First-principles data

WS2, sheet, two layers, parallel, S over S; rev-vdW-DF2; lattice constant a 3.169 Å; mean nearest-neighbor separation 2.416 Å; thickness between the outermost atoms 9.975 Å; interlayer separation d (center to center) 6.819 Å
BiSbSe2Te, sheet, two layers, parallel, Se over Bi; r2SCAN+D3(BJ); lattice constant a 4.159 Å; mean nearest-neighbor separation 2.896 Å; thickness between the outermost atoms 17.37 Å; interlayer separation d (center to center) 10.17 Å
TaWS4 [#187]; rev-vdW-DF2; lattice constant a 3.244 Å; lattice parameter c 12.27 Å; calculated density 7.318 g cm⁻³; mean nearest-neighbor separation 2.445 Å; mean bond length at the S site for 3-fold coordination 2.445 Å
InGaTe2, freestanding sheet; r2SCAN+D3(BJ); lattice constant a 4.182 Å; mean nearest-neighbor separation 2.684 Å; thickness between the outermost atoms 5.278 Å
ZrSe2 [#164]; PBE+D3(BJ); lattice constant a 3.737 Å; lattice parameter c 6.033 Å; calculated density 5.672 g cm⁻³; mean nearest-neighbor separation 2.686 Å; mean bond length at the Zr site for 6-fold coordination 2.686 Å [expt.: a = 3.8 Å (CdI2 type), density 5.47 g/cm³]
otavite (CdCO3); DFT-PBEsol; lattice constant a 4.951 Å; lattice parameter c 16.22 Å; calculated density 4.988 g cm⁻³; mean nearest-neighbor separation 1.493 Å; mean bond length at the Cd site for 6-fold coordination 2.296 Å [expt.: a = 4.923, c = 16.287 Å (calcite type), density 4.96 g/cm³ (otavite, calcite type, specific gravity)]
Ge2SbBiSe5, freestanding sheet, 180°-twisted bilayer, Se-on-Sb stacking; rev-vdW-DF2; lattice constant a 4.046 Å; mean nearest-neighbor separation 2.825 Å; thickness between the outermost atoms 29.84 Å; interlayer separation d (center to center) 16.32 Å
InS, freestanding sheet, 2L, θ = 180°, S-over-hollow registry; PBE+D3(BJ); lattice constant a 3.875 Å; mean nearest-neighbor separation 2.534 Å; thickness between the outermost atoms 13.20 Å; interlayer separation d (center to center) 8.020 Å
SbBiSeTe2, sheet, two layers, parallel, Te over Se; PBE+D3(BJ); lattice constant a 4.229 Å; mean nearest-neighbor separation 3.013 Å; thickness between the outermost atoms 17.06 Å; interlayer separation d (center to center) 9.904 Å
AuCuSn2 [#51]; DFT-PBE; lattice constant a 5.446 Å; unit cell dimension b 4.223 Å; lattice parameter c 7.546 Å; calculated density 9.529 g cm⁻³; mean nearest-neighbor separation 2.722 Å; mean bond length at the Au site for 8-fold coordination 2.868 Å
Na2TaNbO6 [#146]; DFT-PBE; lattice constant a 5.544 Å; lattice parameter c 13.82 Å; calculated density 5.628 g cm⁻³; mean nearest-neighbor separation 2.026 Å; mean bond length at the Na site for 6-fold coordination 2.522 Å
InSe, freestanding sheet, 2L, θ = 180°, Se-over-hollow registry; PBE+D3(BJ); lattice constant a 4.028 Å; mean nearest-neighbor separation 2.660 Å; thickness between the outermost atoms 13.63 Å; interlayer separation d (center to center) 8.255 Å